Q: What does r2SCAN on r2SCAN+rVV10 geometries give for a surface Cu atom (bonded to 9 Cu, and to N of the adsorbate; 0.1 Å above the adsorbate-free surface's top heavy atom; one of 2 alike) beside the adsorbed product of the step NH3 → NH2* + H* (NH3 dissociates at a bond to H) on bare Cu(111) (coverage 1.14 per nm²) (remark: the product may have lower forms)?
A: The Bader atomic charge q(Cu) in the electronic ground state is 0.20 e and the final-state partial charge on Cu from Bader analysis, including the charge of the core hole is 0.69 e.